Mn_Co at the Si-terminated CoSi2(111)/Ru(0001) coincidence interface, one solute atom per 0.86 nm², matched at 7:13 surface cells, rotated by 5.2°, Ru strained by 2% and 2% by DFT (r2SCAN) (remark: not checked against measurements; an idealized interface, with no sites tried inside the Ru; the conductor would break within itself first) => E_seg^FS, substitutional solute from bulk CoSi2 to the CoSi2 fracture surface (negative = bound) -0.55 eV
Ru substituting for Co at the coincidence interface of Si-terminated CoSi2(111) with Ta-terminated WC-type TaN(0001), one solute atom per 0.86 nm², matched at 7:12 surface cells, rotated by 10.9°, TaN strained by -2.2% and -2.2% by DFT (r2SCAN) (remark: not checked against measurements; an idealized interface, with no sites tried inside the TaN; the conductor would break within itself first) => E_seg^FS, substitutional solute from bulk CoSi2 to the CoSi2 fracture surface (negative = bound) -0.53 eV